{"formula": "trigonal AlGeO3", "sg": "P-31m", "xc": "DFT-r2SCAN", "electronic permittivity": 3.32, "lowest optical vibration at Γ [cm⁻¹]": 202, "highest vibration at Γ, with the longitudinal shift [cm⁻¹]": 850}
{"formula": "Mo3S4", "sg": "R-3", "xc": "DFT-r2SCAN", "theoretical band gap [eV]": 0.00, "measured": "band gap 0 eV (Mo6PbS8 type, a metal, no gap)"}
{"formula": "4Hc-TaSe2", "sg": "P63mc", "xc": "Meep, on r2SCAN", "wire grid's extinction ratio at 365 nm [dB]": 20.5, "wire grid's transmittance at 365 nm [%]": 70}
{"formula": "triclinic NiVO3", "sg": "P-1", "xc": "r2SCAN+U", "lowest optical vibration [cm⁻¹]": 185}
{"formula": "orthorhombic NaAl5Ti2O12", "sg": "Pbam", "xc": "DFT-r2SCAN", "lattice thermal conductivity in its best direction at 300 K by the Boltzmann equation in r2SCAN [W/(m K)]": 16.87}
{"formula": "monoclinic CuPdS2", "sg": "C2/m", "xc": "DFT-r2SCAN", "volume [Å³/atom]": 17.6}
{"formula": "orthorhombic Hf2ZrSi2", "sg": "Cmmm", "xc": "DFT-r2SCAN", "bulk modulus [GPa]": 146}
{"formula": "tetragonal LaAgIn5", "sg": "P4/mmm", "xc": "phonons alone in r2SCAN, at 300 K", "mean free path of electrons at 300 K in r2SCAN [nm]": 6.7}
{"formula": "AgOCN", "sg": "P21/m", "xc": "optB86b-vdW", "density [g/cm³]": 4.15, "energy above competing phases [meV/atom]": 265, "measured": "density 4 g/cm³ (cyanate)"}
{"formula": "tetragonal Pd7SbAs2", "sg": "I4/mmm", "xc": "DFT-r2SCAN", "theoretical band gap [eV]": 0.00}
{"formula": "orthorhombic Ca3CdO4", "sg": "Cmmm", "xc": "DFT-HSE06", "net moment [μB/atom]": 0.00}
{"formula": "cubic TiWTc2", "sg": "Fm-3m", "xc": "r2SCAN, from the optical spectrum", "plasma energy of the free electrons [eV]": 4.21}